DFT results

MgCa2Se3 [Immm] by TASK (remark: doubtful) => electron effective mass m* 0.42 m_0
Zn2PtSrSi [I4mm] by DFT (r2SCAN) => average DOS within approximately ±0.2 eV of the Fermi level 0.312 states/eV per atom, directionally averaged bare plasma frequency 4.905 eV, unscreened plasma energy in the basal plane 4.341 eV, c-axis Drude plasma frequency 5.872 eV, direction-averaged resistivity scaling figure of merit (ρ_0λ) 17.26 10⁻¹⁶ Ω m², ρλ perpendicular to the c-axis 20.43 10⁻¹⁶ Ω m²
ZnMg3Cd2S6 [Cm] by GAM => E_form -0.82 eV/atom
Au2Ba5O8 [I4/mmm] by AM05 => computed band gap E_g 1.36 eV
Al4GaP4N [P1] by DFT (r2SCAN) => mean nearest-neighbour (NN) distance of nitrogen for a coordination number of 4 1.963 angstrom
TlInSeCl6 [I-4] by TM (remark: doubtful) => hole effective mass (harmonic mean over directions) 5.468 m_0
YGe3 [Cmcm], +2% uniaxial strain along [010] by DFT (PBEsol) => V/N 20.2 A^3/atom
In5RuLu [P4/mmm] by hybrid DFT (HSE06) => average DOS within approximately ±0.2 eV of the Fermi level 0.306 states/eV per atom, Voigt–Reuss–Hill shear modulus 42.41 GPa, E_VRH 108.3 GPa, elastic stiffness c11 148.3 GPa, elastic stiffness c12 35.85 GPa, elastic stiffness c13 58.96 GPa